Relaxed structures from a DFT study of these cases:
- an O vacancy with added 2 H near the interface of orthorhombic Hf0.5Zr0.5O2(100) on amorphous Al2O3
- an O vacancy near the interface of orthorhombic Hf0.5Zr0.5O2(100) on amorphous Al2O3

They can include metastable forms and reference structures, such as a clean host or a free molecule. Learned potentials proposed many of the starting structures, and made any amorphous part.

A periodic cell (Al54H2Hf25O180Zr25, charge +3, net moment 1 μB), relaxed in r2SCAN:
286
Lattice="11.3069 0 0 0.0483 11.343 0 0 0 24.4208" pbc="T T T"
O 6.191 1.573 0.086
O 7.098 3.951 0.062
O 3.616 8.178 0.095
O 7.502 8.699 0.101
O 4.484 10.76 0.074
O 1.399 3.395 0.169
O 4.681 4.468 0.207
O 8.616 6.116 0.15
O 8.93 2.159 0.449
O 10.066 10.088 0.364
O 11.12 6.447 0.513
O 1.793 10.978 0.526
Zr 6.412 11.071 0.911
Zr 4.13 6.375 1.028
Zr 1.897 1.628 1.132
Zr 8.854 4.254 1.132
Zr 11.081 8.327 1.207
Hf 5.526 3.026 1.44
Hf 1.065 5.056 1.401
Hf 3.232 9.724 1.436
Hf 9.853 0.616 1.526
Hf 7.528 7.211 1.48
O 3.773 1.801 1.807
O 8.155 10.935 1.962
O 10.637 4.021 2.06
O 1.524 8.591 2.06
O 5.907 6.171 2.216
O 9.425 7.917 2.41
O 0.389 1.131 2.493
O 2.777 5.634 2.521
O 5.064 10.206 2.462
O 7.288 3.406 2.558
O 6.054 1.2 2.69
O 3.84 7.993 2.721
O 1.613 3.385 2.781
O 8.351 5.667 2.782
O 10.56 10.263 2.842
O 0.354 6.386 3.108
O 7.072 8.532 3.1
O 2.621 10.93 3.118
O 9.367 1.758 3.199
O 4.853 3.927 3.208
Zr 4.324 0.643 3.689
Zr 8.778 9.661 3.672
Zr 11.121 2.889 3.759
Zr 6.563 5.128 3.835
Zr 2.087 7.425 3.763
Hf 7.53 1.844 4.043
Hf 9.854 6.377 4.049
Hf 3.046 4.085 4.089
Hf 5.296 8.656 4.058
Hf 0.781 10.894 4.074
O 3.143 2.019 4.628
O 7.696 11.114 4.625
O 9.972 4.34 4.656
O 5.401 6.612 4.687
O 0.916 8.855 4.65
O 0.121 1.275 5.13
O 2.381 5.824 5.136
O 9.189 8.101 5.09
O 4.658 10.389 5.122
O 6.909 3.531 5.18
O 5.768 1.304 5.35
O 1.269 3.559 5.406
O 8.057 5.841 5.372
O 3.518 8.129 5.381
O 10.334 10.375 5.425
O 8.817 2.026 5.824
O 4.31 4.297 5.836
O 11.087 6.567 5.828
O 6.59 8.851 5.804
O 2.049 11.077 5.843
Zr 6.487 10.902 6.348
Zr 1.912 1.786 6.376
Zr 8.723 4.088 6.368
Zr 4.192 6.367 6.374
Zr 10.978 8.636 6.374
Hf 9.954 0.615 6.699
Hf 5.464 2.876 6.695
Hf 0.936 5.152 6.701
Hf 7.747 7.436 6.678
Hf 3.236 9.702 6.715
O 6.055 6.274 7.233
O 3.752 1.724 7.292
O 10.543 4.011 7.315
O 1.506 8.576 7.314
O 8.293 10.814 7.315
O 2.697 5.666 7.739
O 0.416 1.117 7.756
O 7.224 3.42 7.758
O 9.493 7.956 7.775
O 5.025 10.204 7.808
O 6.121 1.155 8.007
O 1.56 3.392 8.047
O 8.43 5.68 7.987
O 3.874 7.967 8.019
O 10.625 10.197 8.043
O 9.362 1.784 8.479
O 4.861 3.993 8.465
O 0.346 6.295 8.497
O 7.139 8.516 8.472
O 2.656 10.802 8.507
Zr 6.589 5.179 8.936
Zr 4.352 0.601 9.001
Zr 11.042 2.904 9.031
Zr 2.085 7.415 8.988
Zr 8.816 9.713 9.057
Hf 3.051 4.013 9.293
Hf 9.841 6.4 9.329
Hf 0.788 10.853 9.278
Hf 7.547 1.879 9.351
Hf 5.344 8.63 9.37
O 5.334 6.556 9.793
O 3.137 1.992 9.901
O 9.965 4.394 10.016
O 0.918 8.823 9.961
O 7.725 11.214 9.962
O 0.128 1.225 10.326
O 6.937 3.61 10.35
O 2.392 5.728 10.281
O 9.307 8.109 10.451
O 4.714 10.362 10.511
O 7.953 5.946 10.555
O 5.709 1.368 10.682
O 3.514 8.081 10.736
O 10.323 10.435 10.673
O 1.241 3.537 10.758
O 6.785 8.921 11.024
O 8.863 2.12 11.133
O 4.311 4.195 11.181
O 2.056 10.963 11.178
O 11.122 6.63 11.301
Zr 1.873 1.625 11.497
Zr 4.165 6.199 11.493
Zr 8.488 4.2 11.573
Zr 11.053 8.738 11.643
Zr 6.525 10.903 11.67
Hf 1.014 5.189 11.919
Hf 10.005 0.745 12.035
Hf 7.843 7.47 11.963
Hf 3.343 9.649 12.059
Hf 5.323 2.717 12.213
O 5.81 6.889 12.375
O 8.452 10.842 12.667
O 3.404 1.99 12.757
O 10.431 4.307 12.759
O 2.528 6.181 12.776
O 1.482 8.645 12.848
O 0.38 1.688 12.908
O 7.065 3.428 12.981
O 8.317 5.759 13.138
O 6.084 0.942 13.181
O 9.476 8.213 13.247
O 5.236 9.801 13.168
H 10.071 5.053 13.282
O 10.92 10.39 13.299
O 9.453 2.05 13.84
O 1.391 3.981 13.786
O 2.819 10.602 13.829
Al 5.583 7.742 13.922
Al 11.021 2.976 13.977
Al 9.254 9.914 14.01
O 4.41 3.827 14.111
O 3.81 8.087 14.083
Al 2.882 2.957 14.153
Al 2.131 7.284 14.186
Al 1.191 10.002 14.235
Al 7.938 2.756 14.345
O 0.269 6.412 14.47
Al 6.458 0.286 14.775
Al 7.668 5.737 14.812
O 5.891 6.101 14.815
Al 10.158 7.45 14.833
Al 4.157 9.912 14.834
Al 4.437 5.165 15.221
O 7.876 10.422 15.172
O 2.727 5.826 15.347
H 6.767 9.22 15.274
O 7.11 1.73 15.444
O 8.153 4.143 15.422
Al 0.995 4.999 15.426
O 1.454 8.505 15.377
O 2.198 2.306 15.543
O 5.996 8.622 15.466
O 10.126 9.127 15.508
O 10.851 3.874 15.565
O 8.87 6.681 15.743
O 0.826 11.064 15.659
O 5.109 11.231 15.697
O 3.386 9.776 16.431
Al 1.64 1.033 16.508
Al 9.428 3.927 16.691
Al 11.179 9.99 16.675
Al 8.368 10.238 16.938
O 4.442 4.864 16.958
Al 2.271 8.612 16.994
Al 7.388 1.92 17.155
O 1.191 5.206 17.246
Al 6.281 8.083 17.194
O 9.131 2.274 17.29
O 6.721 6.381 17.433
Al 4.392 10.944 17.407
O 7.971 8.612 17.458
O 9.916 10.897 17.456
Al 2.939 5.615 17.562
O 7.354 0.206 17.661
O 2.815 0.58 17.745
Al 8.653 6.851 17.744
O 0.491 1.427 17.789
O 6.491 3.188 17.772
O 3.148 7.336 17.769
Al 5.954 4.796 17.904
O 0.851 9.212 17.907
O 5.367 9.355 17.916
O 9.123 5.063 17.987
O 10.415 7.179 18.229
Al 10.139 1.162 18.303
Al 0.238 5.839 18.616
O 5.109 0.284 18.91
Al 1.698 1.07 19.15
O 3.157 5.322 19.345
Al 0.108 8.328 19.34
Al 6.941 0.078 19.39
O 1.266 6.976 19.496
Al 5.033 9.199 19.621
O 5.892 4.89 19.66
O 8.041 6.768 19.703
O 10.228 2.146 19.805
O 1.728 2.822 19.753
O 10.901 4.745 19.833
Al 3.102 7.218 19.802
O 5.062 7.452 19.835
O 3.262 9.166 19.843
O 8.851 0.187 19.908
Al 9.092 5.106 20.01
O 0.562 11.194 19.973
O 9.867 8.887 20.141
O 6.844 1.6 20.299
O 4.492 2.802 20.319
O 8.13 3.69 20.307
Al 3.098 3.85 20.276
Al 6.353 6.409 20.334
O 6.46 10.016 20.317
O 2.831 0.504 20.432
Al 4.508 1.046 20.384
Al 0.141 3.197 20.431
Al 6.298 3.347 20.506
Al 8.625 1.972 20.623
Al 10.286 10.585 20.648
Al 2.092 10.232 20.733
O 0.86 8.936 20.978
Al 8.937 7.694 21.157
O 9.323 5.984 21.595
O 3.071 7.16 21.797
O 5.035 0.283 21.926
O 2.548 4.287 21.95
O 7.751 8.701 22.025
O 0.248 2.756 22.136
O 6.437 6.227 22.07
Al 6.353 10.289 22.075
O 6.261 3.479 22.298
O 8.759 2.041 22.384
O 0.479 6.355 22.438
Al 0.287 8.113 22.414
O 2.8 10.108 22.405
O 10.301 10.578 22.396
O 5.308 8.889 22.515
Al 2.139 5.898 22.635
Al 3.607 8.56 22.789
Al 1.821 2.978 22.928
O 9.879 7.995 22.903
Al 3.679 0.148 23.076
Al 6.589 7.767 23.092
Al 10.072 5.995 23.303
O 2.749 1.588 23.386
Al 7.339 2.457 23.43
Al 10.2 2.464 23.399
Al 6.053 4.954 23.396
Al 8.85 9.588 23.395
O 7.448 10.879 23.362
O 10.039 4.215 23.778
O 0.821 8.945 23.832
Al 0.248 10.687 23.809
O 11.14 1.103 24.24
O 5.913 6.675 24.317
O 2.405 5.831 24.369

A periodic cell (Al54H2Hf25O180Zr25, charge +4), relaxed in r2SCAN:
286
Lattice="11.3069 0 0 0.0483 11.343 0 0 0 24.4208" pbc="T T T"
O 6.198 1.566 0.085
O 7.102 3.948 0.057
O 3.622 8.175 0.096
O 7.5 8.707 0.106
O 4.488 10.758 0.069
O 1.409 3.392 0.172
O 4.685 4.466 0.207
O 8.621 6.12 0.153
O 8.933 2.159 0.444
O 10.069 10.089 0.362
O 11.127 6.45 0.513
O 1.797 10.976 0.524
Zr 6.421 11.058 0.893
Zr 4.135 6.373 1.024
Zr 1.904 1.623 1.128
Zr 8.857 4.256 1.127
Zr 11.086 8.331 1.203
Hf 5.531 3.022 1.434
Hf 1.071 5.056 1.395
Hf 3.237 9.724 1.432
Hf 9.858 0.619 1.519
Hf 7.533 7.216 1.479
O 3.78 1.803 1.809
O 8.16 10.938 1.961
O 10.641 4.027 2.057
O 1.527 8.596 2.061
O 5.906 6.188 2.224
O 9.431 7.921 2.411
O 0.393 1.137 2.489
O 2.78 5.64 2.52
O 5.07 10.208 2.458
O 7.292 3.412 2.554
O 6.061 1.204 2.688
O 3.843 7.998 2.725
O 1.619 3.39 2.781
O 8.355 5.672 2.783
O 10.568 10.266 2.836
O 0.359 6.391 3.111
O 7.08 8.538 3.103
O 2.625 10.94 3.11
O 9.372 1.764 3.194
O 4.859 3.933 3.205
Zr 4.329 0.65 3.677
Zr 11.124 2.897 3.748
Zr 8.783 9.67 3.662
Zr 6.566 5.134 3.827
Zr 2.089 7.431 3.757
Hf 7.534 1.851 4.031
Hf 9.858 6.387 4.042
Hf 3.051 4.094 4.08
Hf 5.302 8.664 4.051
Hf 0.786 10.904 4.061
O 3.151 2.03 4.626
O 7.703 11.123 4.626
O 9.976 4.351 4.653
O 5.413 6.622 4.696
O 0.926 8.866 4.654
O 0.128 1.284 5.124
O 2.39 5.833 5.139
O 9.196 8.111 5.092
O 4.665 10.397 5.118
O 6.915 3.539 5.174
O 5.772 1.315 5.347
O 1.272 3.571 5.402
O 8.056 5.854 5.375
O 3.524 8.138 5.387
O 10.336 10.387 5.416
O 8.826 2.041 5.816
O 4.317 4.312 5.837
O 11.095 6.579 5.833
O 6.596 8.863 5.809
O 2.057 11.089 5.836
Zr 6.493 10.914 6.335
Zr 1.919 1.799 6.361
Zr 8.729 4.097 6.352
Zr 4.201 6.38 6.365
Zr 10.985 8.649 6.362
Hf 9.962 0.63 6.682
Hf 5.469 2.887 6.681
Hf 0.952 5.166 6.69
Hf 7.757 7.452 6.673
Hf 3.242 9.719 6.703
O 3.756 1.748 7.288
O 10.548 4.041 7.312
O 6.055 6.305 7.257
O 1.516 8.587 7.324
O 8.298 10.836 7.317
O 0.418 1.137 7.746
O 7.223 3.437 7.748
O 2.707 5.687 7.751
O 9.503 7.965 7.775
O 5.027 10.225 7.8
O 6.123 1.175 8.006
O 1.57 3.415 8.043
O 8.435 5.69 7.986
O 3.895 7.975 8.037
O 10.633 10.209 8.028
O 9.363 1.806 8.47
O 4.867 4.027 8.475
O 0.371 6.299 8.515
O 7.153 8.544 8.484
O 2.658 10.828 8.494
Zr 6.599 5.182 8.917
Zr 4.349 0.633 8.986
Zr 11.039 2.931 9.011
Zr 2.099 7.437 8.983
Zr 8.822 9.744 9.042
Hf 7.552 1.894 9.34
Hf 3.051 4.047 9.288
Hf 9.86 6.398 9.306
Hf 0.787 10.882 9.255
Hf 5.353 8.674 9.358
O 3.147 2.036 9.894
O 5.425 6.606 9.873
O 9.963 4.401 10.017
O 0.926 8.842 9.972
O 7.719 11.234 9.964
O 0.114 1.25 10.307
O 6.97 3.634 10.338
O 2.447 5.766 10.313
O 9.31 8.106 10.441
O 4.717 10.391 10.482
O 7.985 5.951 10.553
O 5.701 1.401 10.692
O 3.538 8.113 10.744
O 10.317 10.443 10.658
O 1.248 3.584 10.751
O 8.859 2.132 11.139
O 6.794 8.954 11.064
O 2.045 11.002 11.132
O 4.357 4.249 11.227
O 11.13 6.64 11.326
Zr 1.852 1.663 11.462
Zr 4.217 6.25 11.494
Zr 8.498 4.186 11.589
Zr 11.059 8.742 11.622
Zr 6.502 10.944 11.669
Hf 1.053 5.218 11.942
Hf 7.847 7.444 11.87
Hf 9.995 0.746 12.022
Hf 3.319 9.713 12.018
Hf 5.311 2.724 12.242
O 5.84 7.064 12.537
O 3.392 1.956 12.727
O 8.433 10.867 12.677
O 10.428 4.321 12.77
O 2.586 6.215 12.804
O 0.374 1.683 12.889
O 1.468 8.634 12.854
O 7.066 3.446 12.996
O 5.115 9.944 13.143
O 6.124 0.983 13.194
O 8.225 5.808 13.158
H 10.135 5.067 13.327
O 9.314 8.224 13.258
O 10.894 10.363 13.276
O 9.456 2.034 13.827
O 1.394 3.978 13.763
O 2.721 10.639 13.797
Al 11.025 2.962 13.975
Al 9.246 9.933 14.004
Al 2.836 2.883 14.133
Al 5.383 7.531 14.14
O 4.389 3.703 14.162
Al 2.093 7.287 14.211
O 3.761 8.133 14.234
Al 1.136 9.986 14.239
Al 7.932 2.71 14.339
O 0.24 6.402 14.454
Al 6.452 0.27 14.773
Al 10.101 7.429 14.822
Al 4.057 10.004 14.788
Al 7.644 5.653 14.855
O 5.82 5.943 14.867
H 6.906 9.178 15.19
O 7.855 10.391 15.17
Al 4.365 5.011 15.289
O 2.708 5.782 15.347
O 8.174 4.083 15.43
Al 0.985 4.984 15.438
O 6.267 8.425 15.363
O 1.407 8.496 15.396
O 7.122 1.694 15.459
O 2.103 2.263 15.506
O 10.108 9.105 15.48
O 10.855 3.856 15.562
O 8.833 6.65 15.739
O 0.775 11.045 15.661
O 5.102 11.201 15.681
O 3.334 9.814 16.411
Al 1.595 1.004 16.515
Al 9.447 3.883 16.71
Al 11.158 9.946 16.676
O 4.388 4.796 17.021
Al 2.264 8.612 16.998
Al 8.354 10.22 16.953
Al 7.393 1.904 17.168
Al 6.332 8.047 17.171
O 9.132 2.241 17.317
O 1.175 5.192 17.258
O 6.72 6.339 17.422
Al 4.37 10.937 17.392
O 7.996 8.589 17.484
O 9.904 10.865 17.452
Al 2.911 5.607 17.611
O 7.333 0.185 17.66
O 2.816 0.609 17.734
O 3.147 7.328 17.748
O 0.471 1.406 17.805
O 6.484 3.176 17.759
Al 8.664 6.823 17.767
O 5.365 9.316 17.826
Al 5.933 4.773 17.925
O 0.848 9.21 17.915
O 9.153 5.043 17.986
O 10.415 7.178 18.224
Al 10.127 1.117 18.345
Al 0.22 5.832 18.624
O 5.091 0.198 18.925
Al 1.694 1.077 19.151
Al 0.111 8.322 19.343
Al 6.954 0.056 19.393
O 3.157 5.333 19.38
O 1.269 6.971 19.486
Al 5.041 9.215 19.556
O 5.882 4.882 19.674
O 8.045 6.746 19.699
O 10.232 2.15 19.82
O 1.731 2.829 19.75
Al 3.107 7.227 19.815
O 5.07 7.465 19.814
O 3.266 9.172 19.81
O 8.875 0.187 19.878
O 10.899 4.75 19.857
Al 9.091 5.094 20.034
O 0.56 11.191 19.971
O 9.87 8.877 20.146
O 6.848 1.585 20.279
O 4.495 2.782 20.303
O 8.12 3.682 20.305
Al 3.106 3.844 20.286
Al 6.346 6.41 20.333
O 6.487 9.978 20.294
O 2.825 0.505 20.429
Al 4.505 1.025 20.377
Al 0.147 3.199 20.44
Al 6.294 3.334 20.512
Al 8.629 1.974 20.622
Al 2.098 10.228 20.723
Al 10.297 10.573 20.652
O 0.867 8.932 20.974
Al 8.941 7.687 21.164
O 9.314 5.979 21.609
O 3.074 7.164 21.792
O 5.044 0.261 21.908
O 2.563 4.282 21.957
O 7.753 8.692 22.029
O 0.259 2.756 22.142
O 6.43 6.223 22.068
Al 6.362 10.263 22.057
O 6.257 3.465 22.3
O 8.763 2.038 22.381
O 0.483 6.353 22.434
Al 0.294 8.11 22.414
O 2.808 10.103 22.395
O 10.3 10.576 22.396
O 5.314 8.88 22.52
Al 2.144 5.896 22.63
Al 3.614 8.559 22.789
Al 1.833 2.974 22.932
O 9.885 7.994 22.904
Al 3.69 0.141 23.066
Al 6.59 7.759 23.095
Al 10.078 5.996 23.307
O 7.451 10.874 23.346
O 2.761 1.583 23.385
Al 7.346 2.45 23.431
Al 10.206 2.463 23.396
Al 6.054 4.947 23.393
Al 8.855 9.588 23.393
O 10.045 4.215 23.779
O 0.827 8.946 23.83
Al 0.252 10.687 23.806
O 11.145 1.103 24.238
O 5.923 6.667 24.321
O 2.41 5.831 24.365

A periodic cell (Al54H2Hf25O180Zr25, charge +2), relaxed in r2SCAN:
286
Lattice="11.3069 0 0 0.0483 11.343 0 0 0 24.4208" pbc="T T T"
O 6.184 1.581 0.083
O 7.095 3.954 0.06
O 3.614 8.18 0.1
O 7.515 8.688 0.097
O 4.478 10.767 0.076
O 1.389 3.396 0.164
O 4.68 4.473 0.206
O 8.614 6.112 0.15
O 10.067 10.084 0.368
O 8.931 2.161 0.457
O 11.118 6.445 0.512
O 1.79 10.98 0.527
Zr 6.406 11.084 0.919
Zr 4.128 6.379 1.034
Zr 1.893 1.632 1.132
Zr 8.851 4.252 1.136
Zr 11.081 8.323 1.213
Hf 5.522 3.033 1.443
Hf 1.063 5.058 1.405
Hf 3.23 9.728 1.44
Hf 9.851 0.615 1.531
Hf 7.529 7.21 1.483
O 3.77 1.807 1.801
O 8.151 10.936 1.958
O 10.635 4.023 2.059
O 1.524 8.593 2.061
O 5.907 6.168 2.215
O 9.422 7.917 2.411
O 0.388 1.133 2.494
O 2.776 5.637 2.523
O 5.064 10.209 2.46
O 7.286 3.409 2.56
O 6.05 1.206 2.689
O 3.84 7.996 2.721
O 1.611 3.389 2.779
O 8.349 5.668 2.783
O 10.554 10.267 2.846
O 0.351 6.391 3.103
O 7.069 8.533 3.096
O 2.619 10.935 3.115
O 9.365 1.76 3.2
O 4.85 3.929 3.209
Zr 4.322 0.646 3.697
Zr 8.775 9.661 3.68
Zr 11.119 2.892 3.765
Zr 6.56 5.131 3.843
Zr 2.087 7.428 3.769
Hf 7.528 1.847 4.051
Hf 3.043 4.089 4.096
Hf 9.852 6.378 4.054
Hf 5.296 8.658 4.063
Hf 0.778 10.897 4.079
O 3.138 2.022 4.621
O 0.914 8.858 4.647
O 7.691 11.117 4.618
O 9.967 4.341 4.653
O 5.398 6.614 4.685
O 0.116 1.279 5.129
O 2.377 5.828 5.137
O 9.185 8.103 5.089
O 4.655 10.392 5.114
O 6.906 3.535 5.183
O 5.767 1.307 5.351
O 1.269 3.562 5.405
O 8.056 5.844 5.37
O 3.519 8.13 5.378
O 10.334 10.376 5.426
O 8.812 2.027 5.824
O 4.309 4.3 5.834
O 11.085 6.568 5.821
O 6.589 8.852 5.8
O 2.047 11.082 5.837
Zr 1.908 1.789 6.383
Zr 8.716 4.092 6.38
Zr 4.19 6.371 6.385
Zr 10.975 8.637 6.382
Zr 6.483 10.904 6.356
Hf 9.949 0.617 6.706
Hf 5.46 2.879 6.707
Hf 0.93 5.156 6.711
Hf 7.742 7.437 6.687
Hf 3.23 9.703 6.718
O 6.055 6.273 7.23
O 3.749 1.725 7.28
O 10.54 4.005 7.304
O 1.502 8.574 7.305
O 8.292 10.815 7.304
O 2.696 5.666 7.736
O 0.413 1.118 7.753
O 7.225 3.419 7.767
O 9.49 7.959 7.772
O 5.018 10.206 7.79
O 6.115 1.155 8.007
O 1.554 3.397 8.047
O 8.427 5.685 7.984
O 3.865 7.971 8.013
O 10.624 10.201 8.044
O 9.356 1.779 8.479
O 4.856 3.989 8.464
O 0.335 6.302 8.486
O 7.139 8.521 8.471
O 2.648 10.803 8.496
Zr 4.346 0.594 9.007
Zr 11.042 2.902 9.036
Zr 6.588 5.182 8.955
Zr 2.081 7.417 8.996
Zr 8.82 9.712 9.067
Hf 3.049 4.016 9.303
Hf 9.83 6.41 9.345
Hf 0.786 10.856 9.29
Hf 7.542 1.866 9.361
Hf 5.345 8.622 9.38
O 5.314 6.55 9.771
O 3.118 1.984 9.885
O 9.967 4.391 10
O 0.92 8.827 9.954
O 7.711 11.196 9.951
O 0.121 1.232 10.328
O 2.369 5.732 10.271
O 6.905 3.594 10.365
O 7.95 5.934 10.547
O 9.302 8.124 10.451
O 4.707 10.359 10.47
O 5.691 1.356 10.684
O 3.522 8.085 10.736
O 10.33 10.442 10.673
O 1.238 3.534 10.758
O 6.729 8.885 11.049
O 8.849 2.108 11.129
O 4.272 4.188 11.17
O 2.047 10.972 11.174
O 11.119 6.627 11.276
Zr 1.87 1.628 11.504
Zr 4.156 6.208 11.503
Zr 8.491 4.204 11.562
Zr 11.042 8.736 11.648
Zr 6.503 10.901 11.689
Hf 1.002 5.188 11.917
Hf 9.994 0.737 12.047
Hf 7.815 7.47 12.042
Hf 3.351 9.664 12.069
Hf 5.344 2.746 12.191
O 5.844 6.68 12.361
O 8.456 10.806 12.646
O 3.424 1.972 12.74
O 10.453 4.293 12.738
O 2.517 6.158 12.776
O 1.482 8.635 12.844
O 0.37 1.681 12.916
O 7.057 3.497 12.977
O 8.429 5.729 13.128
O 5.15 10.031 13.111
O 6.207 1.021 13.178
H 10.023 5.038 13.227
O 9.541 8.192 13.245
O 10.91 10.389 13.309
O 9.427 2.07 13.834
O 1.403 3.96 13.797
Al 5.747 7.622 13.93
O 2.796 10.583 13.852
Al 11.008 2.983 13.97
O 3.902 8.08 13.95
Al 9.228 9.881 14.008
Al 2.895 2.931 14.14
O 4.416 3.808 14.103
Al 2.189 7.29 14.159
Al 1.181 9.981 14.239
Al 7.906 2.782 14.335
O 0.295 6.405 14.459
Al 6.473 0.325 14.777
Al 7.705 5.796 14.776
Al 10.19 7.439 14.831
Al 4.202 9.903 14.808
O 5.907 6.038 14.882
Al 4.446 5.124 15.235
H 6.709 9.173 15.238
O 7.897 10.473 15.181
O 2.758 5.832 15.349
O 8.146 4.176 15.405
Al 1.01 5.005 15.408
O 1.498 8.481 15.365
O 7.089 1.777 15.47
O 2.254 2.27 15.543
O 5.893 8.667 15.48
O 10.136 9.117 15.52
O 10.858 3.885 15.559
O 0.826 11.043 15.674
O 5.12 11.256 15.693
O 8.934 6.654 15.777
O 3.417 9.761 16.413
Al 1.673 1.004 16.493
Al 9.417 3.975 16.658
Al 11.17 9.986 16.69
Al 8.367 10.264 16.933
O 4.441 4.838 16.978
Al 2.289 8.612 16.984
Al 7.394 1.945 17.17
O 1.197 5.212 17.238
Al 6.273 8.104 17.187
O 9.142 2.309 17.254
O 7.97 8.629 17.435
Al 4.41 10.94 17.396
O 6.715 6.41 17.457
O 9.922 10.916 17.477
Al 2.944 5.615 17.558
O 7.378 0.234 17.686
Al 8.655 6.86 17.735
O 2.818 0.542 17.752
O 0.528 1.447 17.768
O 6.51 3.204 17.823
O 3.153 7.336 17.781
Al 5.963 4.814 17.91
O 0.857 9.196 17.901
O 5.371 9.366 17.938
O 9.101 5.066 17.998
Al 10.174 1.217 18.224
O 10.415 7.17 18.247
Al 0.244 5.831 18.617
O 5.117 0.301 18.9
Al 1.712 1.056 19.147
O 3.151 5.318 19.347
Al 0.115 8.321 19.346
Al 6.94 0.074 19.408
O 1.266 6.965 19.507
Al 5.019 9.195 19.633
O 5.895 4.905 19.669
O 8.039 6.782 19.71
O 10.212 2.101 19.782
O 1.722 2.806 19.759
O 10.898 4.718 19.815
Al 3.099 7.212 19.805
O 3.252 9.161 19.849
O 5.05 7.452 19.855
O 8.788 0.15 20.007
Al 9.088 5.1 19.997
O 0.569 11.188 19.974
O 9.876 8.887 20.143
O 6.817 1.604 20.312
O 4.486 2.809 20.319
O 8.139 3.675 20.31
Al 3.086 3.846 20.277
Al 6.356 6.422 20.339
O 6.432 10.017 20.331
O 2.844 0.499 20.435
Al 4.524 1.052 20.383
Al 0.122 3.166 20.417
Al 6.297 3.355 20.494
Al 8.608 1.945 20.63
Al 10.275 10.591 20.649
Al 2.091 10.231 20.737
O 0.867 8.928 20.984
Al 8.939 7.694 21.153
O 9.332 5.981 21.584
O 3.073 7.155 21.806
O 5.036 0.291 21.937
O 2.534 4.283 21.95
O 7.754 8.707 22.023
O 0.229 2.742 22.127
O 6.448 6.236 22.075
Al 6.351 10.294 22.085
O 6.254 3.493 22.292
O 8.747 2.04 22.391
O 0.478 6.353 22.441
Al 0.286 8.112 22.418
O 2.801 10.106 22.41
O 10.314 10.572 22.401
O 5.31 8.892 22.529
Al 2.136 5.894 22.639
Al 3.607 8.559 22.794
Al 1.802 2.972 22.922
O 9.877 7.989 22.903
Al 3.675 0.15 23.076
Al 6.595 7.772 23.097
Al 10.069 5.992 23.299
O 2.735 1.586 23.381
Al 7.321 2.467 23.421
Al 10.187 2.46 23.405
Al 6.052 4.963 23.397
Al 8.851 9.587 23.397
O 7.446 10.877 23.374
O 10.034 4.212 23.776
O 0.82 8.94 23.838
Al 0.249 10.683 23.814
O 11.135 1.102 24.242
O 5.909 6.68 24.319
O 2.404 5.831 24.374
